Task: estimate the ωB97M-V/SMD//B3LYP-D4 result for the oxidation of the Si–H bond in the silicon cluster model Si(SiH<sub>3</sub>)F<sub>2</sub>–H by aqueous H<sub>2</sub>O<sub>2</sub> (3 additional explicit water molecules, 1 M etchant, stepwise oxidation) (remark: this method missed its lab check; the change with temperature is unreliable; probably too high, as this functional overestimates saddles with a long O-O bond).
Answer: maximum Gibbs energy rise from the reactants or any minimum to a later transition state at 80 °C 107.9 kJ mol⁻¹ and log10 of the Eyring rate constant per bond (s⁻¹) at 80 °C and 1 M etchant -3.1

Task: estimate the ωB97M-V/SMD//B3LYP-D4 result for the aqueous cleavage of the Ga-O bond of Ga(OH)2(H2O)-OZn(OH)(H2O)2 (a cluster model of an oxide of In, Ga, Zn or Sn, such as IGZO or ITO) by oxalic acid (pathway with the entering group first bound to the metal, at 1 M etchant with 3 more explicit waters) (remark: this method missed its lab check; the change with temperature is unreliable; rough, as its top isn't a saddle; the metal has fewer neighbors than in many solids, so may react far more easily than its film; the metal may hold too few waters; ωB97M-V's barriers on metals are below measured ones; forms with a further bridge, which can be much lower, were left out).
Answer: maximum Gibbs energy rise from the reactants or any minimum to a later transition state at 80 °C 44.3 kJ mol⁻¹ and log10 of the Eyring rate constant per bond (s⁻¹) at 80 °C and 1 M etchant 6.3

Q: What does ωB97M-V/SMD//B3LYP-D4 give for the attack of aqueous HF<sub>2</sub>⁻ on the SiGe cluster model Si(GeH<sub>3</sub>)(SiH<sub>3</sub>)(OH)-SiH<sub>3</sub> with cleavage of the Si–Si bond (3 added explicit waters, c(etchant) = 1 mol/L, along the associative path) (remark: this method missed its lab check; the change with temperature is unreliable; rough, as its top isn't a saddle)?
A: The maximum Gibbs energy rise from the reactants or any minimum to a later transition state at 80 °C is 81.1 kJ mol⁻¹ and the log10 of the Eyring rate constant per bond (s⁻¹) at 80 °C and 1 M etchant is 0.9.

Task: estimate the ωB97M-V/SMD//B3LYP-D4 result for the solution-phase oxidation by HO<sub>2</sub>⁻ of the Si–Ge linkage in SiH<sub>2</sub>F–GeH<sub>3</sub> (a cluster mimicking SiGe, with water as solvent) (3 additional explicit water molecules, 1 M etchant, stepwise oxidation) (remark: this method missed its lab check; the change with temperature is unreliable; another path, with a much lower barrier, may be taken instead; ωB97M-V's barriers for Ge and SiGe are far above those from measured etch rates).
Answer: maximum Gibbs energy rise from the reactants or any minimum to a later transition state at 80 °C 36.6 kJ mol⁻¹ and log10 of the Eyring rate constant per bond (s⁻¹) at 80 °C and 1 M etchant 7.4